Simulation summary

r2SCAN+rVV10 gives beta-Ga2Se3 [Cc] a density of 5.08 g/cm³, an energy above competing phases of -24 meV/atom and a cohesive energy of 3.53 eV/atom. Experimentally, Ga2Se3 (phase not stated) has a cohesive energy of 3.37 eV per atom (heats of formation).
r2SCAN meta-GGA predicts that ScTiH₆ [R3̄m] has a density of 3.32 g/cm³, an energy above competing phases of 201 meV/atom, a cohesive energy of 3.15 eV/atom and a states at Fermi level of 0.26 per eV per atom.